First-principles data

## (001) facet of CuCl₂, top Cu atom (originally bonded to 4 Cl) carrying 2 tfac (the surface has 2 Cl fewer; tfac = trifluoroacetylacetonate), cell area 1.67 nm²
r2SCAN+rVV10 results
remark: a lower magnetic state may exist; a state is an ion pair, not a neutral adsorbed molecule; its electronic state is in doubt
QTAIM charge of the Cu atom: 1.29 e
total ligand charge from Bader analysis: -0.88 e
outward shift of the Cu atom: 4.11 Å
remaining surface coordination of the Cu atom, ligands excluded: 0

## shorted Mo(110)/w-Al₀.₆₇Sc₀.₃₃N(0001)/Al(111) stack, listed bottom/film/top, 8 cation planes thick, ordered alloy with zigzag chains of the rarer cation, bcc Mo and fcc Al strained to fit the film, abrupt single-domain model, polarized toward the top interface, planes counted from the interface that the polarization points away from
r2SCAN+rVV10 results
remark: not checked against measurements
layer-resolved density of states at E_F for cation layer 7: 0.0078 per eV per cation
layer-resolved density of states at E_F for cation layer 8: 0.063 per eV per cation

## amorphous In-Ga-O with In:Ga = 2:1, O atom (bonded to 3 In; 3.07 Å from the defect) at an O vacancy holding one H (charge -1; as H on metal; the missing O was bonded to 2 In and 1 Ga; nearest metals In at 1.6 Å, Ga at 1.8 Å, In at 2.2 Å, In at 3.5 Å and In at 3.5 Å)
HSE06 on r2SCAN geometries results
remark: such values missed their lab check; a learned potential made the glass; it may ionize in a larger cell; metals trap two of the electrons, and in HSE06 such forms are almost never as stable as charge +1
electric quadrupole coupling constant C_Q of the O-17 nucleus: 2.90 MHz

## α-cristobalite SiO₂(101) with 4.9 Q3 silanols (single Si-OH) per nm², reaction O-H* + CrO2Cl2 → O-CrO2Cl* + HCl (first ligand exchange), surface supercell of 1.63 nm²
ωB97M-V//r2SCAN+rVV10 results
remark: r2SCAN+rVV10 missed its lab check on barriers
E_a (relative to the adsorbed state): 0.78 eV
apparent barrier referenced to separated reactants: 0.37 eV
backward barrier from the adsorbed products: 0.61 eV
overall energy barrier including desorption (largest rise from any state to a later one): 0.78 eV

## bixbyite indium(III) oxide, vacancy-W pair (V_In–W_In), charge +1, spin 1/2, on the In site with 6 O at a mean 2.18 Å and the In site with 6 O at a mean 2.19 Å, about C1 symmetry, nucleus: In with 6 O at 2.11 to 2.22 Å, 2.16 Å from the atom with the most spin
hybrid DFT (HSE06) results
remark: this charge is never the stable one; the isotropic part lacks core polarization
A_iso(¹¹⁵In): -124 MHz
b(¹¹⁵In) (A∥ = a + 2b): -2.00 MHz

## Ti substituting for Ni at the (011) twin boundary in MnP-type NiSi, 3.01 solute atoms per nm²
r2SCAN + Landauer transport results
remark: this method missed its lab check on pure metals' clean boundaries; the functionals differ widely on the added resistance; may not be converged
segregation-induced change in GB specific resistance: -0.17 fΩ m²
areal resistance: 1.67 fΩ m²
mean electron reflection probability: 48.5 %
specific Landauer conductance (per unit area): 0.2905 ×10¹⁵ S/m²

## bixbyite yttria, N-Hf pair (N_O–Hf_Y), lowest-energy structure taken separately for each charge
DD-r2SCAN results
remark: not checked against measurements
defect relaxation volume for q = 0: -5.7 Å3
lowest (most negative or least positive) strain derivative of the formation energy among defect orientations, (001) biaxial tension, q = 0: 43 meV/%
upper bound over defect orientations of the formation energy change per unit tensile biaxial strain in the (001) plane, defect charge 0: 63 meV/%
lowest slope of formation energy vs. tensile strain among defect orientations, uniaxial stress along [110], charge 0: -6 meV/%
rate of change of the formation energy with uniaxial-stress tensile strain along [110], q = 0, highest value over orientations: 41 meV/%

## elementary step SiH₂I₂* → SiHI₂* + H* on the Ir-precovered (19.1 per nm²) Si-terminated IrSi(011) surface, axes b < a < c, A = 1.57 nm²
harmonic transition-state theory on optB88-vdW//rev-vdW-DF2 results
remark: the same calculation in rev-vdW-DF2 missed its lab check on clean surfaces' barriers; it may split as it lands; the saddle has no imaginary mode on a rigid slab; the surface itself rearranges
log10 of the forward rate constant in s⁻¹ at 200 °C: 10.1
log10 of the forward rate constant in s⁻¹ at 300 °C: 10.5
log10 of the forward rate constant in s⁻¹ at 400 °C: 10.8

## Si diffusion along the Σ3 (111)[1-10] symmetric tilt grain boundary in bcc Mo
DFT (r2SCAN) results
remark: this method missed its lab check
substitutional Si energy relative to the most stable Si site there: 0.00 eV
energy of the Si interstitial/interstitialcy relative to the lowest-energy Si configuration there: 0.11 eV

## the aqueous cleavage of the Si-N bond of Si(NH2)3-N(SiH3)2 (a cluster model of silicon nitride) by NH2O⁻, 3 further explicit waters, etchant at 1 mol/L, associative path
ωB97M-V/SMD//B3LYP-D4 results
remark: this method missed its lab check; no saddle was found, so a constrained structure stands in for it
ΔG of TS1 for Si-O bond formation at 25 °C with respect to the separate reactants: 39.8 kJ/mol

## wurtzite AlN in P63mc, Be on Al's site next to a vacancy of N, charge +2, Cs symmetry, atom: the defect's Be, with 3 N as neighbours
PBEsol at r2SCAN's lattice results
highest single-atom vibrational wavenumber in a 72-site cell with one k-point and all other atoms frozen: 704 1/cm

## cadmium-doped SiGe (F-43m) with a dopant concentration of 7.3×10²⁰ atoms/cm³ (3.12% of the silicon replaced), neutral dopants arranged periodically in an ordered alloy, fixed undoped r2SCAN cell, without spin-orbit interaction
HSE06 on r2SCAN geometries results
remark: not checked against measurements
calculated undoped host band gap: 1.091 eV

## additional C atom in a-W₃₆Si₁₄N₅₀, in one cell, at the most stable site, with nearby atoms Si 1.83, W 2.09, W 2.15, W 2.31 Å away
DFT (r2SCAN) results
remark: a most stable site has a host atom moved to another place, and a lower one may have been missed; a learned potential made the glass
net Bader charge of the carbon atom: -1.76 e
approximate partial atomic volume of carbon: -5.0 Å3
maximum host-atom displacement (N atom): 2.26 Å

## an uncharged 180° domain wall in an SnS-type monolayer of Pb2SeTe (Pb and Se above, Pb and Te below), started on a row with an upper metal, two walls per 10 cells
r2SCAN+rVV10 results
remark: not checked against measurements; the wall may be at a saddle, and functionals differ widely
domain wall energy (negative if stripe domains are favored): 7.25 meV/Å
domain wall thickness from the maximum gradient between adjacent rows: 11.2 Å
maximum polar displacement within a domain as a fraction of the single-domain value: 0.96

## amorphous Ga-Zn-O with Ga:Zn = 5:1, Ga atom (neighbours O at 1.83, 1.84, 1.86 and 1.87 Å; nearest metal Ga at 3.06 Å; 2.59 Å from the defect) at interstitial H (charge 0; as unbonded H; nearest metals Zn at 2.4 Å, Ga at 2.6 Å, Ga at 2.7 Å, Ga at 2.7 Å and Ga at 2.8 Å)
HSE06 on r2SCAN geometries results
remark: a learned potential made the glass; this form is never the stable one in HSE06
s-channel spin population in the atom's projector augmented-wave sphere: -0.002 electrons
p-orbital spin population in the atom's PAW sphere: -0.002 electrons
local d spin magnetization in the PAW sphere: 0.001 electrons

## Si(100)-(2×1) with two F atoms per dimer, one at each end, Ta atom (in C8H24N4Ta; bonded to 4 N, and to F of the surface) of reacted Ta(NMe2)5 (split into C8H24FN4Ta (with F from the slab, with no bond to the surface) and C2H6N (on Si)), areal coverage of 0.85 per square nanometer
r2SCAN ΔSCF on r2SCAN+rVV10 geometries results
remark: not checked against measurements; other products may be lower; less sure for a transition metal in a compound
core-level Ta 4f7/2 binding-energy shift relative to Ta bonded to 5 N in gaseous Ta(NMe2)5: 0.95 eV
initial-state part of the Ta 4f7/2 shift (relative to Ta bonded to 5 N in gaseous Ta(NMe2)5): 1.76 eV
final-state (screening) part of the Ta 4f7/2 shift (relative to Ta bonded to 5 N in gaseous Ta(NMe2)5): -0.81 eV

## borosilicate glass with four B to 15 Si (modelled as Si30B8O72), reaction Si-O + NH3 → Si-NH2 + H-O of one molecule with one Si-O bond, at one 1.61 Å bond picked as typical, with the attacked Si bonded to 4 O, and the leaving O to 2 Si at an angle of 153° to the bond
r2SCAN+rVV10 results
remark: barely checked against measurements; the glass is a bond-switching model; other bonds change too; probably about 0.2 eV too low, to judge by coupled cluster on molecules; includes the molecule's move from another atom, where it may react more easily
E_a (from the molecule's lowest state next to the bond): 2.29 eV

## aqueous reaction H2O + H16Ge10O (SMILES [OH][Ge]12[GeH2][GeH]3[GeH2][GeH]([GeH2][GeH]([GeH2]3)[GeH2]1)[GeH2]2) → H18Ge10O2 (SMILES [OH][Ge]1([OH])[GeH2][GeH]2[GeH2][GeH]([GeH3])[GeH2][GeH]([GeH2]2)[GeH2]1), undissociated solutes at 1 mol L⁻¹ in pure water, no explicit solvent molecules
LC-ωPBE-D3(BJ)/SMD//B3LYP-D4 results
remark: checked against only a few measurements
free energy of reaction ΔG_r (T = 25 °C): 28.5 kJ/mol

## HfZrO4 in Pc, S on O's site, on the O site with 2 Hf + 1 Zr neighbours at a mean 2.11 Å, net spin 0 μB at charge +4 and 1 μB at charge +3, in a metastable form at charge +4
hybrid DFT (HSE06) results
remark: it has rearranged away from the named sites; one charge is never the lowest (negative U); such values missed their lab check
emission FWHM at 0 K for electron capture in charge state +4: 0.56 eV

## trigonal ditungsten carbide (W₂C) in No. 162, Pd on the C site, energetically preferred site among the inequivalent ones
DFT (r2SCAN) results
remark: not checked against measurements
defect formation energy of dissolved Pd, carbon chemical potential from diamond, Pd from its bulk: 4.86 eV

## SiCl₄ adsorbed on a MnP-type RhSi(011) slab (axes b < a < c), Si-terminated and precovered with 10.1 F per nm², A = 1.58 nm²
rev-vdW-DF2 results
remark: the surface itself rearranges; the layer rearranges into a lower form than its reference; the layer has a lower arrangement that the search missed; may include a further rebuilding of the surface
Bader charge on the adsorbate (net): 0.09 e
ΔWF on adsorption: -0.43 eV
highest unscaled harmonic adsorbate frequency ω_max: 611 1/cm

## MgAl₂O₄ (amorphous), one H2 molecule, most stable location in one simulation box, center-to-nearest-atom distance in undisturbed glass: 2.45 Å, shortest contact: H···O 2.28 Å
PBE0-D3(BJ) on r2SCAN+rVV10 geometries results
remark: not checked against measurements; a learned potential made the glass
solution energy E_sol (gas-phase reference, negative = bound): 0.07 eV

## O at an interstitial site near the interface between the MoS₂ monolayer and its amorphous HfO₂ overlayer, 0.4 Å into the monolayer MoS2 from interface 1, bonded to 3 Hf at charge +1, bonded to 3 Hf at charge -2
TASK results
remark: one site in one model; includes a wider rearrangement of the stack; the defect moves or rebonds away from this site; not converged with the cell's size; its depth differs with its charge; the same calculation in HSE06 missed its lab check
ε(0/-2) − E_VBM (monolayer MoS₂): 1.59 eV

## hydroxyl-terminated α-Al₂O₃(0001), 15.3 bridging OH per nm², reaction Ni(CO)4 → Ni(CO)3* + CO (neutral ligand's displacement), surface supercell of 1.37 nm²
r2SCAN+rVV10 results
remark: not checked against measurements
adsorption energy before reaction (negative if bound): -0.48 eV
ΔE_rxn from the separated reactants to the separated products: 0.35 eV
E_rxn with the gaseous product still adsorbed, relative to the separated reactants: 0.26 eV
desorption energy of the gaseous product: 0.08 eV